Calculated properties

When an O atom (bonded to 1 In, 1 Ga and 2 Zn; 3.20 Å from the defect) at an O vacancy (charge 0; the missing O was bonded to 2 In and 2 Zn; nearest metals Zn at 1.6 Å, In at 1.9 Å, In at 2.4 Å, Zn at 2.6 Å and Ga at 3.3 Å) in amorphous In-Ga-Zn oxide (In:Ga:Zn = 1:1:2) is calculated with r²SCAN (remark: not checked against measurements; a learned potential made the glass; with the core hole its sign may differ), the O 1s binding energy shift without final-state effects, relative to the O average in the defect-free film is 0.53 eV and the O 1s binding energy shift without final-state effects, relative to the same atom in the absence of the defect is 0.06 eV.

We ran r²SCAN on an O atom (bonded to 2 Ga and 1 Zn; 3.38 Å from the defect) at an O vacancy (charge +2; the missing O was bonded to 2 Ga and 1 Zn; nearest metals Ga at 1.6 Å, Ga at 2.4 Å, Zn at 2.8 Å, Ga at 3.4 Å and Ga at 3.6 Å) in a-GaZnO (Ga:Zn = 5:1) (remark: not checked against measurements; a learned potential made the glass; without the cell's charged background, about 0.2 eV higher per unit of positive charge; with the core hole its sign may differ) and found that its O 1s binding energy shift without final-state effects, relative to the O average in the defect-free film is 0.09 eV and its O 1s binding energy shift without final-state effects, relative to the same atom in the absence of the defect is -0.16 eV.

We ran r²SCAN on an O atom (bonded to 1 In and 2 Ga; 2.56 Å from the defect) at an O vacancy (charge +2; the missing O was bonded to 1 In and 2 Ga; nearest metals Ga at 2.1 Å, Ga at 2.4 Å, In at 2.5 Å, Ga at 3.6 Å and Ga at 3.6 Å) in a-InGaO (In:Ga = 1:5) (remark: not checked against measurements; a learned potential made the glass; includes a lasting rearrangement of the glass; without the cell's charged background, about 0.2 eV higher per unit of positive charge; with the core hole its sign may differ) and found that its O 1s binding energy shift without final-state effects, relative to the O average in the defect-free film is -0.23 eV and its O 1s binding energy shift without final-state effects, relative to the same atom in the absence of the defect is -0.14 eV.

When an O atom (bonded to 1 Ga and 3 Zn; 3.00 Å from the defect) at an O vacancy (charge 0; the missing O was bonded to 2 In and 1 Ga; nearest metals In at 1.6 Å, Ga at 1.7 Å, In at 2.4 Å, Zn at 3.3 Å and In at 3.6 Å) in amorphous In-Ga-Zn oxide (In:Ga:Zn = 5:1:6) is calculated with r²SCAN (remark: not checked against measurements; a learned potential made the glass; it may ionize in a larger cell; with the core hole its sign may differ), the O 1s binding energy shift without final-state effects, relative to the O average in the defect-free film is 0.43 eV and the O 1s binding energy shift without final-state effects, relative to the same atom in the absence of the defect is -0.21 eV.

When an O atom (bonded to 2 In and 2 Zn; 2.81 Å from the defect) at interstitial H (charge +1; as a hydroxyl; nearest metals Zn at 2.5 Å, In at 2.6 Å, Zn at 2.7 Å, Ga at 2.9 Å and Zn at 2.9 Å) in a-In–Ga–Zn–O with cation ratio In:Ga:Zn = 2:1:1 is calculated with r²SCAN (remark: not checked against measurements; a learned potential made the glass; includes a lasting rearrangement of the glass; without the cell's charged background, about 0.2 eV higher per unit of positive charge; with the core hole its sign may differ), the O 1s binding energy shift without final-state effects, relative to the O average in the defect-free film is 0.04 eV and the O 1s binding energy shift without final-state effects, relative to the same atom in the absence of the defect is 0.10 eV.

We ran r²SCAN on an O atom (bonded to 2 In and 1 Ga; to 4 In without the defect; 3.33 Å from the defect) at interstitial H (charge -1; as a hydroxyl; nearest metals Ga at 2.4 Å, In at 2.5 Å, In at 2.6 Å, Ga at 2.6 Å and Ga at 2.8 Å) in a-InGaO (In:Ga = 1:1) (remark: not checked against measurements; a learned potential made the glass; it may ionize in a larger cell; metals trap two of the electrons, and in HSE06 such forms are almost never as stable as charge +1; includes a lasting rearrangement of the glass; without the cell's charged background, about 0.2 eV higher per unit of positive charge; with the core hole its sign may differ) and found that its O 1s binding energy shift without final-state effects, relative to the O average in the defect-free film is -0.37 eV and its O 1s binding energy shift without final-state effects, relative to the same atom in the absence of the defect is -0.54 eV.

We ran r²SCAN on an O atom (bonded to 3 In; 3.73 Å from the defect) at interstitial H (charge -1; as H on metal; nearest metals In at 1.8 Å, In at 1.9 Å, Ga at 2.8 Å, In at 3.1 Å and In at 3.4 Å) in amorphous In-Ga oxide (In:Ga = 3:1) (remark: not checked against measurements; a learned potential made the glass; usually not the lowest form at this charge; without the cell's charged background, about 0.2 eV higher per unit of positive charge; with the core hole its sign may differ) and found that its O 1s binding energy shift without final-state effects, relative to the O average in the defect-free film is -0.29 eV and its O 1s binding energy shift without final-state effects, relative to the same atom in the absence of the defect is -0.05 eV.

We ran r²SCAN on an O atom (bonded to 2 In and 2 Zn; 3.85 Å from the defect) at interstitial H (charge -1; as H on metal; nearest metals Zn at 1.8 Å, In at 1.9 Å, In at 2.3 Å, Zn at 2.8 Å and Zn at 3.2 Å) in amorphous In-Zn oxide (In:Zn = 1:2) (remark: not checked against measurements; a learned potential made the glass; usually not the lowest form at this charge; includes a lasting rearrangement of the glass; without the cell's charged background, about 0.2 eV higher per unit of positive charge; with the core hole its sign may differ) and found that its O 1s binding energy shift without final-state effects, relative to the O average in the defect-free film is -0.12 eV and its O 1s binding energy shift without final-state effects, relative to the same atom in the absence of the defect is -0.24 eV.